{"formula": "SrFCl", "sg": "P4/nmm", "case": "lattice parameters set to BaFCl values", "xc": "PBE", "me* [m0]": 0.40}
{"formula": "LaTaO4", "sg": "Cmc21", "case": "+3% shear strain between [100] and [010]", "xc": "r2SCAN", "me* [m0]": 1.52}
{"formula": "WSeO6", "sg": "P4mm", "xc": "r2SCAN", "me* [m0]": 0.75}
{"formula": "InGa2Al2P5", "sg": "Imm2", "xc": "PBE", "me* [m0]": 0.36}
{"formula": "MgCo2O4", "sg": "Pmmn", "case": "(100)-plane biaxial strain: -3.6%, cell clamped out of plane", "xc": "r2SCAN", "me* [m0]": 1.20}
{"formula": "ordered Ge0.25Si0.75O2", "sg": "C2", "case": "lattice parameters set to SnSi3O8 values", "xc": "PBE", "me* [m0]": 0.66}
{"formula": "InScO3", "sg": "C2/m", "xc": "PBE", "me* [m0]": 0.43}
{"formula": "GaAl3N4", "sg": "C2/m", "case": "+1% biaxial strain in the (001) plane", "xc": "PBEsol", "me* [m0]": 0.28}
{"formula": "ordered LiBr0.75Cl0.25", "sg": "Pm-3m", "xc": "PBE", "me* [m0]": 0.38}
{"formula": "Li3SrAlTe4", "sg": "P-43m", "case": "-2% biaxial strain in the (001) plane", "xc": "PBE", "me* [m0]": 0.32}
{"formula": "Sc2Ge2O5", "sg": "P-3m1", "xc": "LDA (VWN)", "me* [m0]": 0.63}
{"formula": "ScGa3O6", "sg": "Cm", "case": "(001) plane strained biaxially by +3%", "xc": "LDA", "me* [m0]": 0.28}